## MoSeTe in Pm
MS1 results
density of states within about 0.4 eV of the Fermi level: 0.278 states/eV per atom

## W₂Mo₂CrN₅ (tungsten molybdenum chromium nitride) in P3m1, under 10 GPa
optB88-vdW results
density of states within about 0.4 eV of the Fermi level: 0.625 states/eV per atom